Computed values

r2SCAN+rVV10 gives La2IrTe (R-3m) a Re εr at 633 nm wavelength of 15 and an imaginary part of the dielectric constant at a wavelength of 633 nm of 7.5.
DFT (r2SCAN) gives ordered In1.5Ga0.5Sn (Cmmm) a Re εr at 633 nm wavelength of -33 and an imaginary part of the dielectric constant at a wavelength of 633 nm of 29.
DFT (r2SCAN) predicts that CuAg8Ga2 (C2/m) has a Re εr at 633 nm wavelength of -17 and an imaginary part of the dielectric constant at a wavelength of 633 nm of 10.
DFT (r2SCAN) predicts that TaNi6Sn (P4/mmm) has a Re εr at 633 nm wavelength of -3.5 and an imaginary part of the dielectric constant at a wavelength of 633 nm of 27.
DFT (r2SCAN) predicts that Pd7Cu4Ga (P-3m1) has a Re εr at 633 nm wavelength of -10 and an imaginary part of the dielectric constant at a wavelength of 633 nm of 17.
DFT (r2SCAN) predicts that Y2Ni2Si3 (Cmcm) has a Re εr at 633 nm wavelength of 5.0 and an imaginary part of the dielectric constant at a wavelength of 633 nm of 19.
DFT (r2SCAN) predicts that Y2NiSn (P21/m) has a Re εr at 633 nm wavelength of -0.94 and an imaginary part of the dielectric constant at a wavelength of 633 nm of 19.
DFT (r2SCAN) predicts that LaCu2GaP (I4mm) has a Re εr at 633 nm wavelength of 5.2 and an imaginary part of the dielectric constant at a wavelength of 633 nm of 16.
DFT (r2SCAN) predicts that Sr2AuGa5 (Cmcm) has a Re εr at 633 nm wavelength of -2.1 and an imaginary part of the dielectric constant at a wavelength of 633 nm of 22.
DFT (r2SCAN) gives Hf2ZrAg (P4/mmm) a Re εr at 633 nm wavelength of -5.6 and an imaginary part of the dielectric constant at a wavelength of 633 nm of 27.
DFT (r2SCAN) gives LaNiPdGa2 (P4/nmm) a Re εr at 633 nm wavelength of -6.3 and an imaginary part of the dielectric constant at a wavelength of 633 nm of 16.
DFT (r2SCAN) gives Ag4Te (I4/m) a Re εr at 633 nm wavelength of 4.6 and an imaginary part of the dielectric constant at a wavelength of 633 nm of 19.
DFT (r2SCAN) gives ordered Pd3In0.75Al0.25 (P4/mmm) a Re εr at 633 nm wavelength of -9.9 and an imaginary part of the dielectric constant at a wavelength of 633 nm of 32.
DFT (r2SCAN) predicts that Ru2Ir (Pnma) has a Re εr at 633 nm wavelength of 8.8 and an imaginary part of the dielectric constant at a wavelength of 633 nm of 45.
DFT (r2SCAN) predicts that Sr2PdAg3Sn4 (P-4m2) has a Re εr at 633 nm wavelength of -8.5 and an imaginary part of the dielectric constant at a wavelength of 633 nm of 7.8.
DFT (r2SCAN) predicts that SrCa2Pd (Pnma) has a Re εr at 633 nm wavelength of -8.4 and an imaginary part of the dielectric constant at a wavelength of 633 nm of 6.7.
DFT (r2SCAN) gives Tb3Cu4Ge4 (Immm) a Re εr at 633 nm wavelength of 5.8 and an imaginary part of the dielectric constant at a wavelength of 633 nm of 18.
DFT (r2SCAN) predicts that Ca4Pt3Cu (Pmm2) has a Re εr at 633 nm wavelength of 1.4 and an imaginary part of the dielectric constant at a wavelength of 633 nm of 16.
DFT (r2SCAN) gives Ca2AgAu (Pmc21) a Re εr at 633 nm wavelength of -7.0 and an imaginary part of the dielectric constant at a wavelength of 633 nm of 8.7.
DFT (r2SCAN) gives NbNiRh (Amm2) a Re εr at 633 nm wavelength of 10 and an imaginary part of the dielectric constant at a wavelength of 633 nm of 32.
DFT (r2SCAN) predicts that CaRh3C (Pm-3m) has a Re εr at 633 nm wavelength of 4.5 and an imaginary part of the dielectric constant at a wavelength of 633 nm of 28.
r2SCAN+rVV10 gives BaCuSn2Se4 (Cmcm) a Re εr at 633 nm wavelength of 12 and an imaginary part of the dielectric constant at a wavelength of 633 nm of 3.7.
DFT (r2SCAN) predicts that TiNbGaN (P-6m2) has a Re εr at 633 nm wavelength of 9.9 and an imaginary part of the dielectric constant at a wavelength of 633 nm of 19.
DFT (r2SCAN) gives Pb (Fm-3m) a Re εr at 633 nm wavelength of -12 and an imaginary part of the dielectric constant at a wavelength of 633 nm of 29.
DFT (r2SCAN) predicts that Zr2PdZn2 (P4/mbm) has a Re εr at 633 nm wavelength of -2.8 and an imaginary part of the dielectric constant at a wavelength of 633 nm of 22.
DFT (r2SCAN) gives La2Pd3Sb (P63/mmc) a Re εr at 633 nm wavelength of 6.5 and an imaginary part of the dielectric constant at a wavelength of 633 nm of 28.
DFT (r2SCAN) predicts that SrPd6Al4 (P-6m2) has a Re εr at 633 nm wavelength of -5.9 and an imaginary part of the dielectric constant at a wavelength of 633 nm of 13.
DFT (r2SCAN) predicts that Ir3InB (Pm-3m) has a Re εr at 633 nm wavelength of 11 and an imaginary part of the dielectric constant at a wavelength of 633 nm of 21.
r2SCAN+rVV10 gives TiGeTe (P4/nmm) a Re εr at 633 nm wavelength of 10 and an imaginary part of the dielectric constant at a wavelength of 633 nm of 17.
DFT (r2SCAN) predicts that YbCuAl2 (R-3m) has a Re εr at 633 nm wavelength of -9.2 and an imaginary part of the dielectric constant at a wavelength of 633 nm of 16.
DFT (r2SCAN) gives NiRh6Pt (P4/mmm) a Re εr at 633 nm wavelength of -32 and an imaginary part of the dielectric constant at a wavelength of 633 nm of 31.
DFT (r2SCAN) predicts that Nb2BP (P63/mmc) has a Re εr at 633 nm wavelength of 2.9 and an imaginary part of the dielectric constant at a wavelength of 633 nm of 16.